Simulation summary

* GaAl5P4As2 (space group P3m1), neutral Al-on-As antisite (next to 4 Al), 36-atom cell, from the pure elements: MACE-MPA-0+D3(BJ) (machine-learned potential) formation energy E_f 2.88 eV
* Ge5Si3C6 (space group P1), point defect Si_C (q = 0) (site 4 of 6), 28-atom supercell, referenced to the pure elements: MACE-MPA-0 (machine-learned potential) formation energy E_f 0.68 eV
* Zr2Se3Te, point defect V_Zr (q = 0) (next to 4 Se and 2 Te) in a sheet, 24-atom supercell, referenced to the pure elements: PET-OMat-S (machine-learned potential) formation energy E_f 4.86 eV
* Ba5InAl5 (space group P-6m2), point defect H_i (q = 0), 33-atom supercell, referenced to the pure elements: HSE06 (remark: doubtful: it includes the strain energy of another functional's geometry) formation energy E_f -0.51 eV
* Zr2Ti3Al (space group P-62c), point defect Al_Zr (q = 0), 36-atom supercell, referenced to the pure elements: PET-OMat-S (machine-learned potential) formation energy E_f -0.16 eV
* CaIr2Sn2 (space group P4/nmm), neutral Sn-on-Ir antisite (5-fold site), 30-atom cell, from the pure elements: vdW-DF3-opt1 (remark: doubtful: it includes the strain energy of another functional's geometry) formation energy E_f 0.87 eV
* CaLa2Pt2 (space group P4/mbm), neutral La vacancy, 30-atom cell, from the pure elements: MACE-MPA-0 (machine-learned potential) formation energy E_f 2.42 eV
* Co2NiAgAl4 (space group Cmmm), point defect Ag_Al (q = 0), 32-atom supercell, referenced to the pure elements: LDA (remark: doubtful: it includes the strain energy of another functional's geometry) formation energy E_f 1.22 eV